First-principles data

r²SCAN-D4//ωB97X-D3(BJ) gives the gas-phase dissociative electron attachment e⁻ + Fe(CO)3(NMe3) → Fe(CO)3⁻ + NMe3 (remark: not checked against measurements; a ground state's spin is unsure) a thermochemical threshold energy at 0 K of -0.42 eV.

r²SCAN-D4//ωB97X-D3(BJ) predicts that the gas-phase ion-pair formation e⁻ + Nb(SH)2 → Nb(SH)⁺ + SH⁻ + e⁻ (remark: not checked against measurements) has a thermochemical threshold energy at 0 K of 8.56 eV.